First-principles data

formula & case & functional & remark & isotropic hyperfine interaction with the ²⁹Si nucleus [MHz] & b(²⁹Si) (A∥ = a + 2b) [MHz] \\
\hline
silicon & interstitial beryllium atom, charge +1, spin 1/2, about D3d symmetry, nucleus: Si with 4 Si at 2.35 to 2.36 Å, 5.24 Å from the atom with the most spin, mean of 12 alike & hybrid DFT (HSE06) & the isotropic part lacks core polarization & -4.53 & -0.64 \\